amorphous InGaZnO4 (cooled at 3 K/ps), O atom (bonded to 3 Ga at 1.87 to 1.93 Å), defect-free, quenched sample 8; LAK on r2SCAN geometries (remark: such values missed their lab check; a learned potential made the glass); NQCC C_Q for ¹⁷O 4.48 MHz
α-cristobalite SiO<sub>2</sub>(101) with a single-silanol density of 4.9 nm⁻², reaction O-AlBr2* + H → O-AlBr* + HBr (ligand's removal by a hydrogen atom; following O-H* + AlBr3 → O-AlBr2* + HBr; the grafted Al is bonded to one O and one OH of the surface), cell area 1.63 nm²; RPBE//r2SCAN+rVV10 (remark: not checked against measurements; no other adsorption site was searched); initial-state adsorption energy ΔE<sub>ads</sub> (negative if energetically favourable) 0.09 eV
Co substituting for Si at the coincidence interface of B20 CoSi(001) with Ru(0001), one antisite atom per 0.96 nm², matched at 5:15 surface cells, rotated by 11.6°, Ru strained by 2.5% and -1.4%; GGA-PBEsol (remark: the same calculation in r2SCAN missed its lab check; an idealized interface, with no sites tried inside the Ru; the interface was relaxed in a higher electronic state; the conductor would break within itself first); change in work of separation per antisite atom from the Rice–Wang model, antisite on the CoSi fracture surface, negative for embrittlement 0.18 eV
[As(OH)<sub>3</sub>](aq), trig. pyramidal, 2S + 1 = 1; B3LYP-D4/C-PCM with no outer waters; highest ν<sub>harm</sub> 3767 cm-1
amorphous InGaZnO_x (In/Ga/Zn molar ratio 4/2/3), In atom (with a share of the trapped electrons; neighbours O at 2.09, 2.11, 2.16 and 2.30 Å; nearest metal In at 2.80 Å; 2.07 Å from the defect) at an O vacancy holding one H (charge -1; as H on metal; the missing O was bonded to 2 In and 1 Zn; nearest metals In at 1.7 Å, In at 2.1 Å, Zn at 2.1 Å, In at 3.4 Å and In at 3.5 Å); LAK ΔSCF on r2SCAN geometries (remark: not checked against measurements; a learned potential made the glass; metals trap two of the electrons, and in HSE06 such forms are almost never as stable as charge +1; without the cell's charged background, about 0.2 eV higher per unit of positive charge); In 3d core-level shift (CLS) from the mean In binding energy in the pristine film -0.38 eV
MoO<sub>2</sub>Cl<sub>2</sub>(a) → MoO<sub>2</sub>Cl(a) + Cl(a) on the Mo(110) surface with a preadsorbed chlorine density of 5.3 atoms/nm², supercell area of 1.12 nm²; RPBE//rev-vdW-DF2 (remark: the layer rearranges into a higher form than its reference, and a lower one may exist); transition-state energy referenced to the vapor-phase reactant -1.16 eV; transition-state destabilization relative to the clean surface, both energies referenced to the gas (positive = less stable) 1.23 eV
HfRhSi (space group Pnma), relaxed using the r2SCAN functional, b the shortest axis and c the longest; HSE; specific Sharvin conductance, (111) plane 0.446 ×10¹⁵ S/m²
aqueous complexation reaction Cu(H<sub>2</sub>O)<sub>4</sub>⁺ + CH<sub>3</sub>O<sub>3</sub>S⁻ = Cu(CH<sub>3</sub>O<sub>3</sub>S)(H<sub>2</sub>O)<sub>3</sub>⁰ + H<sub>2</sub>O, ligand, in any protonation state: methanesulfonate; r2SCAN-D4/SMD//B3LYP-D4 with 12 explicit outer waters (remark: the same calculation in ωB97M-V/SMD missed its lab check; the method's mean absolute error on like measurements is 1.9 log units); log₁₀ K<sub>bind</sub> (25 °C) 0.5